Simulation summary

## NaSH (space group Pbcm)
DFT-PBEsol results
remark: doubtful
hole mass (harmonic mean over directions): 0.775 m_e

## tetragonal SnPb₄Se₅ (space group I4/mmm, tetragonal), biaxially strained by -1% in the (001) plane
DFT-PBE results
strain normal to the (001) plane: 0.205 %

## orthorhombic ZnMg₂O₃ (space group Pmmm, orthorhombic), pressure: 3 GPa
DFT-PBEsol results
remark: without LO-TO splitting
highest zone-center phonon frequency: 617 cm-1

## HfZrTi2O8 (space group Pm), +1.5% shear strain between [001] and [010]
DFT-PBEsol results
mean distance to the nearest neighbour: 1.884 Å
shortest distance from Ti to its first shell of neighbours: 1.791 Å
longest distance from Ti to its first shell of neighbours: 1.998 Å

## orthorhombic MnAgO₂ (space group Cmcm, orthorhombic), +3% biaxial strain in (001), no Poisson relaxation
DFT-PBEsol results
mean distance to the nearest neighbour: 1.989 Å
shortest distance from Ag to its first shell of neighbours: 2.093 Å
longest distance from Ag to its first shell of neighbours: 2.093 Å

## tetragonal ZnMgO₂ (space group P4/mmm, tetragonal), biaxially strained by -0.75% in the (100) plane
revPBE+D3(BJ) results
theoretical band gap: 1.66 eV
experiment: Mg0.5Zn0.5O (alloy): band gap = 4.5 eV (film)

## orthorhombic Al₅Cu₃ (space group Pmm2, orthorhombic), under uniaxial strain of -0.75% in the [001] direction
DFT-PBE results
lattice constant a: 3.793 Å
lattice constant b: 5.643 Å
lattice constant c: 5.393 Å
density: 4.684 g/cm³
mean distance to the nearest neighbour: 2.631 Å
shortest distance from Cu to its first shell of neighbours: 2.608 Å

## rhombohedral CdPbTe₂ (space group R-3m, rhombohedral)
DFT (r2SCAN) results
remark: doubtful: the gap is so narrow that the bands may be crossed or inverted
theoretical smallest direct gap: 1.305 eV

## trigonal SnHfS₄ (space group P3m1, trigonal)
PBE+D3(BJ) results
density: 5.295 g/cm³
mean distance to the nearest neighbour: 2.557 Å
lattice constant a: 3.632 Å
lattice constant c: 11.68 Å
mean distance from the Hf site to its 6 nearest neighbours: 2.543 Å

## tetragonal VHfO₄ (space group P-42₁m, tetragonal), non-spin-polarized
DFT-PBE results
remark: doubtful
density of states within about 0.4 eV of the Fermi level: 0.577 states/eV per atom

## wurtzite tin monocarbide (space group P6₃mc, hexagonal)
GW (G0W0 from PBE) results
theoretical smallest direct gap: 1.536 eV

## tetragonal GaSr₂AsN₄ (space group P4mm, tetragonal)
DFT-PBE results
density of states within about 0.2 eV of the Fermi level: 0.280 states/eV per atom